Within hybrid DFT (HSE06), N(O)-N(O) in cubic Y2O3 in Ia-3 (charge +3, spin 1/2, about C1 symmetry, nucleus: Y with 5 O at 2.15 to 2.31 Å and 1 N at 2.62 Å, 3.35 Å from the atom with the most spin) (remark: the isotropic part lacks core polarization) is found to have a smallest-magnitude principal value of the ⁸⁹Y hyperfine tensor of -7.22 MHz, a ⁸⁹Y hyperfine A-tensor eigenvalue of second-largest magnitude of -7.27 MHz and a ⁸⁹Y principal hyperfine coupling constant (largest in magnitude) of -12.5 MHz.
Y(Al)-C(Al) in α-Al2O3 (charge 0, spin 1/2, about C1 symmetry, nucleus: Y with 7 O at 1.98 to 2.98 Å, part of the defect, 3.19 Å from the atom with the most spin) was studied in hybrid DFT (HSE06) (remark: the isotropic part lacks core polarization), where its smallest-magnitude principal value of the ⁸⁹Y hyperfine tensor equals -7.70 MHz, its ⁸⁹Y hyperfine A-tensor eigenvalue of second-largest magnitude equals -7.77 MHz and its ⁸⁹Y principal hyperfine coupling constant (largest in magnitude) equals -9.77 MHz.
Within hybrid DFT (HSE06), Y(Zr)-Sc(Hf) in HfZrO4 in Pc (polar orthorhombic phase, Hf and Zr in alternate (001) planes, charge -1, spin 1/2, about C1 symmetry, nucleus: Y with 8 O at 2.15 to 3.07 Å, part of the defect, 2.37 Å from the atom with the most spin) (remark: this charge is never the stable one; the isotropic part lacks core polarization) is found to have a smallest-magnitude principal value of the ⁸⁹Y hyperfine tensor of 0.96 MHz, a ⁸⁹Y hyperfine A-tensor eigenvalue of second-largest magnitude of 2.42 MHz and a ⁸⁹Y principal hyperfine coupling constant (largest in magnitude) of 2.59 MHz.